Simulation summary

| Crystal | Functional | Li-I distance (centre to ligand) [Å] | Intrinsic atomic orbital charge on the central Li [e] | Bader charge on the central Li [e] |
|---|---|---|---|---|
| gaseous LiI | PBE0-D3(BJ) | 2.391 | 0.82 | 0.91 |